DFT results

Q: What does HSE06 give for ordered In0.25Ga0.75P0.5Sb0.5 (P3m1, no. 156) (+3% biaxial strain in the (0001) plane)?
A: The volume is 27.2 Å^3/atom.

Task: estimate the mBEEF result for half-Heusler PtTiGe (+3% biaxial strain in the (110) plane, other dimensions held).
Answer: strain energy Es 36.21 meV per atom and average in-plane stress (tensile positive) 10.71 GPa

Q: What does PBEsol+D3(BJ) give for BiSr2SbO6 (R-3, no. 148)?
A: The volume is 14.7 Å^3/atom.

Task: estimate the PET-OMat-S (machine-learned potential) result for NiCuTe (F-43m) (-1% biaxial strain in the (001) plane) (remark: without LO-TO splitting).
Answer: highest Γ-point phonon frequency 212 1/cm